Calculations on [LaF$_2$(H$_2$O)$_6$]⁺ + F⁻ ⇌ [LaF$_3$(H$_2$O)$_5$] + H$_2$O in water with PBE0-D3(BJ)/SMD//B3LYP-D4 with no outer waters (remark: the same calculation in ωB97M-V/SMD missed its lab check; the method's mean absolute error on like measurements is 8.8 log units) yield a log₁₀ K$_{bind}$ (25 °C) of 9.9.
Calculations on NH$_3$ binding to [Ni(H$_2$O)$_6$]²⁺ in water (giving [Ni(NH$_3$)(H$_2$O)$_5$]²⁺ + H$_2$O) with ωB97M-V/SMD//B3LYP-D4 with 12 explicit outer waters (remark: this method missed its lab check; the method's mean absolute error on like measurements is 1.8 log units) yield a log₁₀ K$_{bind}$ (25 °C) of 5.3 and a Δ$_r$G° at 25 °C of -30.3 kJ/mol.
Calculations on the aqueous equilibrium [Fe(H2O)6]²⁺ + C3H4N2 ⇌ [Fe(C3H4N2)(H2O)5]²⁺ + H2O (ligand, in any protonation state: pyrazole) with PBE0-D3(BJ)/SMD//B3LYP-D4 with 12 explicit outer waters (remark: the same calculation in ωB97M-V/SMD missed its lab check; the method's mean absolute error on like measurements is 2.2 log units) yield a log₁₀ K$_{bind}$ (25 °C) of 3.0.
Calculations on the ligand-exchange equilibrium [Ga(H$_2$O)$_6$]³⁺ + S$_2$O$_3$²⁻ ⇄ [Ga(S$_2$O$_3$)(H$_2$O)$_5$]⁺ + H$_2$O in aqueous medium (ligand, in any protonation state: thiosulfate) with LC-ωPBE-D3(BJ)/SMD//B3LYP-D4 with no outer waters (remark: the same calculation in ωB97M-V/SMD missed its lab check; the method's mean absolute error on like measurements is 8.8 log units) yield a log₁₀ K$_{bind}$ (25 °C) of 17.4.
Calculations on the formation of [Pt(C$_2$H$_7$NO)(H$_2$O)$_2$]²⁺ from [Pt(H$_2$O)$_4$]²⁺ and C$_2$H$_7$NO with release of 2 H$_2$O in aqueous solution (ligand, in any protonation state: ethanolamine) with DLPNO-CCSD(T)/CBS//B3LYP-D4 plus ωB97M-V/SMD solvation with no outer waters (remark: the same calculation in ωB97M-V/SMD missed its lab check; the method's mean absolute error on like measurements is 9.5 log units) yield a log₁₀ K$_{bind}$ (25 °C) of 20.7.
Calculations on the inner-sphere complexation of [CeF(H2O)7]²⁺ with F⁻ in water to give [CeF2(H2O)6]⁺ and H2O with ωB97M-V/C-PCM//B3LYP-D4 with no outer waters (remark: the same calculation in ωB97M-V/SMD missed its lab check) yield a log₁₀ K$_{bind}$ (25 °C) of 19.6.
Calculations on NH$_2$OH binding to [Ni(H$_2$O)$_6$]²⁺ in water (giving [Ni(NH$_2$OH)(H$_2$O)$_5$]²⁺ + H$_2$O) (ligand, in any protonation state: hydroxylamine) with LC-ωPBE-D3(BJ)/SMD//B3LYP-D4 with no outer waters (remark: the same calculation in ωB97M-V/SMD missed its lab check; the method's mean absolute error on like measurements is 8.8 log units) yield a log₁₀ K$_{bind}$ (25 °C) of 4.1.
With PBE0-D3(BJ)/SMD//B3LYP-D4 with no outer waters, we obtain for [In(H$_2$O)$_6$]^3+ + C$_4$H$_4$NO$_2$^- <=> [In(C$_4$H$_4$NO$_2$)(H$_2$O)$_5$]^2+ + H$_2$O (aqueous) (ligand, in any protonation state: succinimidate) (remark: the same calculation in ωB97M-V/SMD missed its lab check; the method's mean absolute error on like measurements is 8.8 log units) a log₁₀ K$_{bind}$ (25 °C) of 17.0.
Calculations on [In(H$_2$O)$_6$]^3+ + C$_3$H$_3$N$_2$^- <=> [In(C$_3$H$_4$N$_2$)(OH)(H$_2$O)$_4$]^2+ + H$_2$O (aqueous) (ligand, in any protonation state: imidazole) with ωB97M-V/C-PCM//B3LYP-D4 with no outer waters (remark: the same calculation in ωB97M-V/SMD missed its lab check) yield a log₁₀ K$_{bind}$ (25 °C) of 34.9.
With ωB97M-V/C-PCM//B3LYP-D4 with no outer waters, we obtain for the aqueous equilibrium [Au(H2O)2]⁺ + C2H3N3 ⇌ [Au(C2H3N3)(H2O)]⁺ + H2O (ligand, in any protonation state: 1,2,4-triazole) (remark: the same calculation in ωB97M-V/SMD missed its lab check) a log₁₀ K$_{bind}$ (25 °C) of 12.4.
Calculations on the aqueous equilibrium [Bi(H2O)8]³⁺ + C3H3N2⁻ ⇌ [Bi(C3H4N2)(OH)(H2O)4]²⁺ + 3 H2O (ligand, in any protonation state: pyrazole) with PBE0-D3(BJ)/SMD//B3LYP-D4 with 12 explicit outer waters (remark: the same calculation in ωB97M-V/SMD missed its lab check; the method's mean absolute error on like measurements is 2.2 log units) yield a log₁₀ K$_{bind}$ (25 °C) of 13.3.
With LC-ωPBE-D3(BJ)/SMD//B3LYP-D4 with no outer waters, we obtain for [Hg(H$_2$O)$_6$]²⁺ + C$_3$H$_2$O$_4$²⁻ = [Hg(C$_3$H$_3$O$_4$)(OH)(H$_2$O)$_2$] + 3 H$_2$O (aqueous) (ligand, in any protonation state: malonate) (remark: the same calculation in ωB97M-V/SMD missed its lab check; the method's mean absolute error on like measurements is 8.8 log units) a log₁₀ K$_{bind}$ (25 °C) of 18.3.
Calculations on the aqueous equilibrium [Ga(H2O)6]³⁺ + C2H6O7P2²⁻ ⇌ [Ga(C2H6O7P2)(H2O)4]⁺ + 2 H2O (ligand, in any protonation state: 1-hydroxyethane-1,1-diphosphonate) with ωB97M-V/C-PCM//B3LYP-D4 with no outer waters (remark: the same calculation in ωB97M-V/SMD missed its lab check) yield a log₁₀ K$_{bind}$ (25 °C) of 40.6.
With PBE0-D3(BJ)/SMD//B3LYP-D4 with no outer waters, we obtain for the aqueous equilibrium [YCl(H2O)7]²⁺ + Cl⁻ ⇌ [YCl2(H2O)6]⁺ + H2O (remark: the same calculation in ωB97M-V/SMD missed its lab check; the method's mean absolute error on like measurements is 8.8 log units) a log₁₀ K$_{bind}$ (25 °C) of 5.6.
With ωB97M-V/C-PCM//B3LYP-D4 with no outer waters, we obtain for the binding of H$_2$PO$_4$⁻ to [Ni(H$_2$PO$_4$)(H$_2$O)$_5$]⁺ in water to form [Ni(H$_2$PO$_4$)$_2$(H$_2$O)$_4$] and H$_2$O (ligand, in any protonation state: phosphate) (remark: the same calculation in ωB97M-V/SMD missed its lab check) a log₁₀ K$_{bind}$ (25 °C) of 9.2.
Calculations on the aqueous equilibrium [Ga(H2O)6]³⁺ + HPO4²⁻ ⇌ [Ga(H2PO4)(OH)(H2O)4]⁺ + H2O (ligand, in any protonation state: phosphate) with ωB97M-V/SMD//B3LYP-D4 with 12 explicit outer waters (remark: this method missed its lab check; the method's mean absolute error on like measurements is 1.8 log units) yield a log₁₀ K$_{bind}$ (25 °C) of 2.9 and a Δ$_r$G° at 25 °C of -16.5 kJ/mol.
With PBE0-D3(BJ)/SMD//B3LYP-D4 with no outer waters, we obtain for [Cu(H$_2$O)$_4$]⁺(aq) + C$_2$H$_3$O$_2$⁻(aq) ⇌ [Cu(C$_2$H$_3$O$_2$)(H$_2$O)](aq) + 3 H$_2$O (ligand, in any protonation state: acetate) (remark: the same calculation in ωB97M-V/SMD missed its lab check; the method's mean absolute error on like measurements is 8.8 log units) a log₁₀ K$_{bind}$ (25 °C) of 8.2.
Calculations on the complex formation step BiF$_3$(H$_2$O)$_4$ + F⁻ ⇄ BiF$_4$(H$_2$O)⁻ + 3 H$_2$O in aqueous medium with ωB97M-V/SMD//B3LYP-D4 with 12 explicit outer waters (remark: this method missed its lab check; the method's mean absolute error on like measurements is 1.8 log units) yield a log₁₀ K$_{bind}$ (25 °C) of 1.2 and a Δ$_r$G° at 25 °C of -7.0 kJ/mol.
With r2SCAN-D4/SMD//B3LYP-D4 with no outer waters, we obtain for C$_2$H$_3$N$_3$ binding to [Pb(H$_2$O)$_6$]²⁺ in water (giving [Pb(C$_2$H$_3$N$_3$)(H$_2$O)$_5$]²⁺ + H$_2$O) (ligand, in any protonation state: 1,2,4-triazole) (remark: the same calculation in ωB97M-V/SMD missed its lab check; the method's mean absolute error on like measurements is 8.8 log units) a log₁₀ K$_{bind}$ (25 °C) of -1.5.
With PBE0-D3(BJ)/SMD//B3LYP-D4 with 12 explicit outer waters, we obtain for the conversion of aqueous [Co(H$_2$O)$_6$]²⁺ to [Co(HO$_2$)(H$_2$O)$_5$]⁺ by uptake of HO$_2$⁻ and loss of H$_2$O (ligand, in any protonation state: peroxide) (remark: the same calculation in ωB97M-V/SMD missed its lab check; the method's mean absolute error on like measurements is 2.2 log units) a log₁₀ K$_{bind}$ (25 °C) of 5.9.
Calculations on the aqueous equilibrium [La(H2O)9]³⁺ + Cl⁻ ⇌ [LaCl(H2O)7]²⁺ + 2 H2O with LC-ωPBE-D3(BJ)/SMD//B3LYP-D4 with no outer waters (remark: the same calculation in ωB97M-V/SMD missed its lab check; the method's mean absolute error on like measurements is 8.8 log units) yield a log₁₀ K$_{bind}$ (25 °C) of 5.1.
Calculations on the aqueous equilibrium [Ba(H2O)9]²⁺ + F⁻ ⇌ [BaF(H2O)7]⁺ + 2 H2O with PBE0-D3(BJ)/SMD//B3LYP-D4 with 12 explicit outer waters (remark: the same calculation in ωB97M-V/SMD missed its lab check; the method's mean absolute error on like measurements is 2.2 log units) yield a log₁₀ K$_{bind}$ (25 °C) of 1.3.
With ωB97M-V/C-PCM//B3LYP-D4 with no outer waters, we obtain for the aqueous equilibrium [Bi(NH3)3(H2O)3]³⁺ + NH3 + H2O ⇌ [Bi(NH3)4(H2O)4]³⁺ (remark: the same calculation in ωB97M-V/SMD missed its lab check) a log₁₀ K$_{bind}$ (25 °C) of 7.6.
Calculations on inner-sphere complex formation in water ([Rh(H2O)6]³⁺ + Cl⁻ ⇌ [RhCl(H2O)5]²⁺ + H2O) with ωB97M-V/SMD//B3LYP-D4 with 12 explicit outer waters plus a DLPNO-CCSD(T) correction found without them (remark: the same calculation in ωB97M-V/SMD missed its lab check; the method's mean absolute error on like measurements is 2.3 log units) yield a log₁₀ K$_{bind}$ (25 °C) of 6.0.